Calculated properties

According to DFT-r2SCAN, Ba3Zn2Si4 in C2/m has a (1/ρ)(dρ/dT) at room temperature of 0.37 % per K, a ρ(77 K) of 13 μΩ cm, an electrical resistivity ρ at room temperature of a 8 nm wire oriented along the most favourable of the three axes of 77 μΩ cm, a current-weighted carrier mean free path ℓ (300 K) of 6.6 nm, a transport relaxation time τtr (Drude model, 300 K) of 15 fs and an electronic heat conductivity λe at room temperature by the Wiedemann–Franz–Lorenz law of 8.6 W m-1 K-1.
At the r²SCAN+U level, CoVO3 in P-1 (at 300 K) shows a lattice heat conductivity of 9.7 W m-1 K-1, a lattice thermal conductivity without isotope scattering of 9.7 W m-1 K-1, a κph with boundary scattering for 100 nm grains of 6.2 W m-1 K-1, a thermal diffusivity due to phonons of 3.1 mm²/s, a CV per unit volume of 3.13 MJ/(m³ K) and a heat-capacity-weighted anharmonic phonon linewidth as a percentage of frequency of 2.1.